Crystal; Symmetry; Functional; Result
monoclinic F8Ge2Np; C2/m; r2SCAN+rVV10; "hole mass (at 13° from [10−1]) 15 m_e; hole mass (along b) 22 m_e"
triclinic C14H14O4; P-1; r2SCAN+rVV10; "hole mass (at 2° from a) 2.9 m_e; hole mass (at 3° from the normal to the ab plane) 6.2 m_e"
rhombohedral B2Cs2O6Ti; R-3m; r2SCAN; hole mass (in the ab plane) 1.1 m_e
triclinic C15H18N2O; P1; r2SCAN+rVV10; hole mass (along a) 1.9 m_e
tetragonal Ce3Cl4O4Pu; P4mm; r2SCAN+U; hole mass (in the ab plane) 17 m_e
monoclinic ordered Mg0.5Hg0.5S; Cm; r2SCAN; "hole mass (along b) 0.34 m_e; hole mass (at 19° from the normal to the ab plane) 1.8 m_e; hole mass (at 19° from a) 5.9 m_e"
RbCoMnCl6; P1; r2SCAN+U+rVV10; hole mass (at 4° from [1−10]) 3.1 m_e
monoclinic AlO4W; C2/m; r2SCAN+U; "hole mass (at 40° from a) 6.2 m_e; hole mass (along b) 8.3 m_e"
monoclinic AmBr4La; C2/c; r2SCAN+rVV10; "hole mass (along c) 0.10 m_e; hole mass (normal to the bc plane) 9.9 m_e"
Rb3Y2InO6; C2/m; r2SCAN; "hole mass (at 16° from [101]) 3.4 m_e; hole mass (along b) 4.4 m_e; hole mass (at 8° from [10−1]) 4.5 m_e"
ZrO2; Pnma; r2SCAN; "hole mass (along a) 1.1 m_e; hole mass (along b) 1.4 m_e; hole mass (along c) 12 m_e"
triclinic C24H18N4; P-1; r2SCAN+rVV10; "hole mass (at 20° from the normal to the bc plane) 8.7 m_e; hole mass (at 7° from [1−1−1]) 12 m_e"
rhombohedral CoGaNa2O4; R-3m; r2SCAN+U; "hole mass (in the ab plane) 3.6 m_e; hole mass (along c) 15 m_e"
monoclinic C2H2N10Rb2; P2_1/c; r2SCAN+rVV10; "hole mass (at 2° from [101]) 7.4 m_e; hole mass (at 8° from [10−1]) 32 m_e; hole mass (along b) 44 m_e"
C15H12N4O2; P-1; r2SCAN+rVV10; "hole mass (at 7° from [10−1]) 6.1 m_e; hole mass (at 14° from [101]) 23 m_e"
trigonal I2Yb; P-3m1; r2SCAN+rVV10; hole mass (in the ab plane) 27 m_e
monoclinic CuSe3SnY; P2_1/m; r2SCAN; "hole mass (along b) 0.83 m_e; hole mass (at 15° from [101]) 4.8 m_e; hole mass (at 18° from [10−1]) 6.6 m_e"
trigonal AcB2O6Rb3; P-3m1; r2SCAN; hole mass (in the ab plane) 2.1 m_e
monoclinic NiO6TiY2; P2_1/c; r2SCAN+U; "hole mass (at 25° from the normal to the bc plane) 6.5 m_e; hole mass (along b) 12 m_e; hole mass (at 5° from [10−1]) 34 m_e"
CaNiSc4O8; R3m; r2SCAN+U; "hole mass (in the ab plane) 26 m_e; hole mass (along c) 12 m_e"
tetragonal CrLaO4; I4_1/amd; r2SCAN+U; "hole mass (in the ab plane) 4.3 m_e; hole mass (along c) 4.8 m_e"
orthorhombic NaRbSe3; Cmc2_1; r2SCAN+rVV10; "hole mass (along a) 1.3 m_e; hole mass (along c) 2.9 m_e; hole mass (along b) 17 m_e"
tetragonal AgLa5S8; I-4; r2SCAN; "hole mass (in the ab plane) 0.87 m_e; hole mass (along c) 33 m_e"
monoclinic K2PbTe4Th; P2/m; r2SCAN+rVV10; "hole mass (at 7° from the normal to the bc plane) 0.65 m_e; hole mass (along b) 1.5 m_e; hole mass (at 7° from c) 2.7 m_e"